melt-quenched amorphous InGaZnO4 (quench rate 270 K/ps), Zn atom (bonded to 4 O; 2.13 Å from the defect) at interstitial H (charge -1; as a hydroxyl; nearest metals Zn at 2.1 Å, Ga at 2.3 Å, Ga at 2.5 Å, In at 2.9 Å and In at 3.2 Å) | r²SCAN (remark: not checked against measurements; a learned potential made the glass; metals trap two of the electrons, and in HSE06 such forms are almost never as stable as charge +1; includes a lasting rearrangement of the glass; without the cell's charged background, about 0.2 eV higher per unit of positive charge; with the core hole its sign may differ) | initial-state Zn 1s binding-energy shift (relative to its element's mean in the defect-free film): 0.03 eV | initial-state Zn 1s binding-energy shift (relative to the same atom without the defect): -0.60 eV